Calculated properties

TaCoSi (Pnma), electrons
functional: r2SCAN + SOC
remark: The undoped crystal's own electrons and holes change the coefficient by 10 μV/K or more up to 10²¹ per cm³ at 300 K, up to 10²¹ at 600 K and up to 10²¹ at 900 K, and the second set's often at heavier doping and lower temperature too. Those values, of which some even have their sign reversed, hang on the overlap, and on giving electrons and holes the same relaxation time. HSE06 gives these bands no gap
Seebeck coefficient (1e+18 cm⁻³ doping, 900 K): -8 uV/K
Seebeck coefficient (1e+19 cm⁻³ doping, 900 K): -9 uV/K
Seebeck coefficient (1e+20 cm⁻³ doping, 900 K): -10 uV/K
Seebeck coefficient (1e+21 cm⁻³ doping, 900 K): -23 uV/K